DFT results

Within DFT (r2SCAN), Nb2 O11 Sr6 (space group No. 1) is found to have a bulk modulus of 99 GPa.